* Hf₈C₃N₂ (C2/m, No. 12), substitutional sulfur on the carbon site (site 2 of 2), 1 out of 6: rev-vdW-DF2 (remark: doubtful: it includes the strain energy of another functional's geometry) substitutional energy 0.6 eV
* ZnAu₉Mg₂ (P4/mmm, No. 123), substitutional mercury on the gold site (site 1 of 4), 1 out of 18: PBEsol substitutional energy 0.4 eV
* CoNb₂, (101) slab, thickness ≈ 10 Å: HSE06 work function Φ 4.0 eV
* AgBa₂ (P31m, No. 157), substitutional zinc on the silver site (site 1 of 2), 1 out of 9: r2SCAN DOS within ~0.4 eV of E_F 1.149 states/eV per atom
* Nb₂Hf₂CN₃ (110) surface (P2/m, No. 10), thickness t = 8.0 Å: HSE06 (remark: doubtful: it includes the strain energy of another functional's geometry) specific surface energy 2.1 J/m²
* In3GaSb4 (C2), Sn substituting for Sb (site 1 of 2), 1 in 12: HSE06 DOS within ~0.4 eV of E_F 0.377 states/eV per atom
* Al₃PAs₂ (101̄0) surface (P6₃mc, No. 186), thickness t = 3.4 Å: r2SCAN ionization energy 5.9 eV
* SnInCuSe₄ (I4̄, No. 82): PBEsol average volume per atom 26 Å^3/atom
* Sc3PdAl3Si2 (P-62m), (10-10) surface, 22.8 Å film: PBEsol DOS within ~0.2 eV of E_F 0.387 states/eV per atom
* CoSiGe (P4/nmm, No. 129): vdW-DF3-opt2 average volume per atom 14 Å^3/atom
* Zr₄ScSe₈ (R3̄m, No. 166), neutral vacant zirconium site (site 1 of 2), supercell size: 26 atoms: PBEsol DOS within ~0.4 eV of E_F 0.228 states/eV per atom
* ZnTe, substitutional tungsten on the zinc site, 1 out of 16: HSE06 substitutional energy 4.9 eV
* Al₄PtSi (101̄0) surface (R3̄m, No. 166), thickness t = 4.9 Å: PBEsol work function Φ 4.4 eV
* Sn₃Fe₂V (Cmmm, No. 65): r2SCAN formation energy from the elements 0.0 eV/atom
* CoCaLiH₆, (110) slab, thickness of about 9 Å, with substitution of the outermost H by Cl: HSE06 (remark: doubtful: this k-mesh is coarse for a metal) work function Φ 4.3 eV
* WAs₂ (C2/m, No. 12): HSE06 DOS within ~0.4 eV of E_F 0.257 states/eV per atom